r2SCAN+rVV10//rev-vdW-DF2 gives the reaction HI* → H* + I* on Si-terminated PtSi(011) (axes b < a < c) precovered with 6.3 I per nm² (slab cell with a surface area of 1.58 nm²) (remark: the same calculation in rev-vdW-DF2 missed its lab check on clean surfaces' barriers; the surface itself rearranges) an activation energy from the adsorbed reactant of 0.85 eV, an Ea of the reverse step, with the products adsorbed apart as the reference of 0.84 eV and a transition-state energy relative to the gas-phase reactant of 0.57 eV.